Simulation summary

Crystal, Space group, Theory, R2SCAN gap without the coupling [eV]
RbCdAlF6, Imma, DFT (r2SCAN), 5.36